First-principles data

AuAsP2O8 (C2/m)
functional: r2SCAN shifted to the HSE06 gap
refractive index at 589 nm (at 34° from a): 1.73
refractive index at 589 nm (along b): 1.73
refractive index at 589 nm (at 44° from c): 1.83

(H3O)2HfF6 (P-3m1)
functional: r2SCAN+rVV10 shifted to the HSE06 gap
refractive index at 589 nm (across c): 1.38
refractive index at 589 nm (along c): 1.36

C7H11CuI2N2 (C2/m)
functional: r2SCAN+rVV10 shifted to the HSE06 gap
refractive index at 589 nm (along b): 1.81
refractive index at 589 nm (perpendicular to the bc plane): 1.98
refractive index at 589 nm (along c): 2.02

C2HO2Cl3 (P21/c)
functional: r2SCAN+rVV10 shifted to the HSE06 gap
refractive index at 589 nm (along b): 1.63
refractive index at 589 nm (at 7° from c): 1.64
refractive index at 589 nm (nearly perpendicular to the bc plane): 1.75

AgZrF5 (Immm)
functional: r2SCAN shifted to the HSE06 gap
refractive index at 589 nm (along a): 1.46
refractive index at 589 nm (along b): 1.53
refractive index at 589 nm (along c): 1.53

PbCdIn2Cl6 (P4mm)
functional: r2SCAN shifted to the HSE06 gap + SOC
refractive index at 589 nm (across c): 2.08
refractive index at 589 nm (along c): 2.13

LiBaLuSe3 (Cmcm)
functional: r2SCAN+rVV10 shifted to the HSE06 gap
refractive index at 589 nm (along a): 2.60
refractive index at 589 nm (along b): 2.51
refractive index at 589 nm (along c): 2.54

C14H20CuN4O12Zn (P-1)
functional: r2SCAN+rVV10 shifted to the HSE06 gap
refractive index at 589 nm (at 28° from a): 1.57
refractive index at 589 nm (at 63° from b): 2.15
refractive index at 589 nm (at 39° from b): 2.16

TbTmS2Cl2 (Pmm2)
functional: r2SCAN+rVV10 shifted to the HSE06 gap
refractive index at 589 nm (along a): 2.16
refractive index at 589 nm (along b): 2.28
refractive index at 589 nm (along c): 2.06

Li2BaMnV2O8 (P-3)
functional: r2SCAN+U shifted to the HSE06 gap
refractive index at 589 nm (across c): 2.09
refractive index at 589 nm (along c): 2.08

SnMo(PO4)2 (C2/m)
functional: r2SCAN+U shifted to the HSE06 gap
refractive index at 589 nm (along b): 1.97
refractive index at 589 nm (at 25° from c): 2.04
refractive index at 589 nm (at 27° from a): 2.16

LiBeH3 (P-1)
functional: r2SCAN shifted to the HSE06 gap
refractive index at 589 nm (nearly perpendicular to the ab plane): 1.75
refractive index at 589 nm (at 13° from a): 1.78
refractive index at 589 nm (at 10° from b): 1.78